Mg1 O4 Ti2 (space group R3m), selenium incorporated on the oxygen sublattice (site 4 of 4), sublattice concentration 1/16 | DFT-r2SCAN | substitutional energy 5.26 eV
Fe2Si (diiron silicide) (space group P-62m) | DFT-r2SCAN | density of states within about 0.4 eV of the Fermi energy 0.449 states/eV per atom | DOS spin polarization near EF -63.71 % | maximum local spin moment 2.580 μB
La5 O1 Sn3 (space group P63/mcm), manganese incorporated on the tin sublattice, sublattice concentration 1/12 | DFT-HSE06 | density of states within about 0.4 eV of the Fermi energy 0.470 states/eV per atom | total spin moment ms of the cell 0.029 μB | maximum local spin moment 4.278 μB
As1 C1 Nb1 Ti1(11-20) slab (space group P-3m1), 4.9 Å thick film | r2SCAN+D3(BJ)-ATM | surface energy 2.53 J/m2
Rh3 Sn5 Y2 (space group P21), cadmium incorporated on the tin sublattice (site 5 of 5), sublattice concentration 1/20 | DFT-r2SCAN | substitutional energy 1.04 eV
TiCu3S4 (space group P-43m), neutral Ti vacancy, 32-atom cell | DFT-PBEsol | density of states within about 0.4 eV of the Fermi energy 0.640 states/eV per atom
γ-titanium monoaluminide, lutetium incorporated on the titanium sublattice, sublattice concentration 1/16 | DFT-PBEsol | density of states within about 0.4 eV of the Fermi energy 0.898 states/eV per atom
Mo1 O8 Si1 Y2 (space group C2), neutral interstitial molybdenum, vs. pure elements, 24 atoms/cell | DFT-PBEsol (remark: doubtful: it relaxed to a cell whose proportions differ from the given one's by over 8%) | formation enthalpy 3.03 eV
Mn1 S3 Se3 Ti2 (space group Cm) | DFT-r2SCAN (remark: doubtful: it includes the strain energy of another functional's geometry) | ΔHf -1.18 eV per atom
C1 O2 Zr6 (space group P-31m) | DFT-PBEsol | single-crystal elastic constant C33 288.3 GPa | single-crystal elastic constant C44 59.80 GPa | ν (Hill average) 0.320 | speed of sound (longitudinal, polycrystalline) 6.176 km s⁻¹ | aggregate shear-wave velocity VS 3.175 km s⁻¹ | θD from the mean sound velocity 421.9 K
FeCo3Al4 (space group P4/mmm), Ir substituting for Co (site 2 of 2), 1 in 12 | DFT-PBEsol (remark: doubtful) | total spin moment ms of the cell 1.377 μB
YPS (space group Pnma), Sr substituting for Y (site 2 of 2), 1 in 16 | DFT-r2SCAN | length of lattice vector a 5.416 Å | lattice parameter b 5.360 Å | c 16.85 Å | ⟨dNN⟩ (dopant site, 9-fold coordination) 3.053 Å | change in cell volume per atom 1.814 %
NbVB (space group I4/mmm) | PET-OMat-S (machine-learned potential) | shear modulus (VRH average) 123.3 GPa | Hill-averaged Young's modulus 313.7 GPa | single-crystal elastic constant C11 334.4 GPa | single-crystal elastic constant C12 256.1 GPa | single-crystal elastic constant C13 99.46 GPa | single-crystal elastic constant C33 482.6 GPa
B2 Cs1 O6 Ta1 (space group Pmn21) | PBE0 | calculated largest spacing between adjacent energy levels near the Fermi level 5.831 eV | calculated E_LUMO − E_HOMO 5.831 eV
C2 Ge1 Hf4 P1 (space group P-6m2), boron incorporated on the carbon sublattice, sublattice concentration 1/8 | DFT (LDA) | density of states within about 0.4 eV of the Fermi energy 0.320 states/eV per atom
N4 Ti1 Zr3 (space group C2/m), oxygen incorporated on the nitrogen sublattice (next to 2 Ti and 4 Zr), O doping level: 25% | DFT-r2SCAN | length of lattice vector a 10.59 Å | lattice parameter b 3.209 Å | c 5.527 Å | ⟨dNN⟩ (dopant site, 6-fold coordination) 2.345 Å | change in cell volume per atom 0.630 %
Ta2NbWC2 (space group P3m1) | DFT-HSE06 | density of states within about 0.2 eV of the Fermi energy 0.263 states/eV per atom
alpha-dititanium trioxide, yttrium incorporated on the titanium sublattice, sublattice concentration 1/16 | DFT-HSE06 (remark: doubtful: a missing or small moment may come from starting with too little spin, or none) | substitutional energy -0.15 eV
N5 Ti4 (space group I4/m) | DFT-HSE06 | calculated E_gap 0.00 eV
In2 N4 Sc1 Y1(100) slab (space group I-4m2), 7.1 Å thick film | vdW-DF3-opt1 (remark: doubtful: it includes the strain energy of another functional's geometry) | surface energy 1.12 J/m2
O6 Pb3 Sn1(11-20) slab (space group R-3), 8.9 Å thick film | DFT (LDA) (remark: doubtful: the cells may differ in a second way, such as a distortion that only some of them made, so their differences needn't come from the stated change) | ionisation energy 5.81 eV
Al1 Hf4 Ni1(101) slab (space group P4/mcc), 4.1 Å thick film | SOGGA (remark: doubtful: it includes the strain energy of another functional's geometry) | surface energy 2.11 J/m2
ZrHf2S (space group Cmcm) | DFT-r2SCAN | ΔHf -0.85 eV per atom
ThPtAl (space group P-62m) | DFT-PBEsol | cell volume per atom 20.8 Å³ per atom